monoclinic MgZr₄N₆ [C2/m]
functional: r²SCAN
formation enthalpy: -1.71 eV atom⁻¹